With r²SCAN+D3(BJ)-ATM, we obtain for LiCuSc2Se4 (I-42m) (+5.4% shear strain between [100] and [001]) a calculated band gap of 1.76 eV.
Calculations on ordered Ga<sub>0.75</sub>Al<sub>0.25</sub>As<sub>0.75</sub>Sb<sub>0.25</sub> (R3m) with PET-OMat-S (machine-learned potential) yield a lowest optical phonon at the zone centre (negative if imaginary) of 41.94 cm⁻¹.